Calculations on the reaction CF3COOH → C2OF3* + O* + H* (in which further bonds part too) on bare Mo(110) surface (1.12 nm² cell) with rev-vdW-DF2//r2SCAN+rVV10 (remark: not checked against measurements; other bonds change too) yield a ΔE_r for forming the adsorbed products from the non-interacting reactants, with the surface annealed of -4.66 eV. Calculations on cyclo[C(CC)CHCHCCHCH](ads) + O(ads) → cyclo[C(CC)CCHCCHCH](ads) + OH(ads) on Ru(101̄1) with rev-vdW-DF2 (remark: not checked against measurements) yield an energy of reaction with all species adsorbed separately of 0.70 eV.